Computed values

[r2SCAN] N dangling bond (backed by two Si) with added H near the interface of nitrided SiO2 on Si(001), 2.0 Å into the amorphous SiO2 from interface 2 (remark: one site in one model; a lower structure may be missing; the same calculation in HSE06 missed its lab check): binding energy (positive if bound) relative to interstitial H 5.2 Å into the amorphous SiO2 (Fermi level at the VBM of Si) = 3.63 eV, binding energy (positive if bound) relative to interstitial H 5.2 Å into the amorphous SiO2 (Fermi level at mid-gap of Si) = 3.63 eV, binding energy (positive if bound) relative to interstitial H 5.2 Å into the amorphous SiO2 (Fermi level at the CBM of Si) = 2.88 eV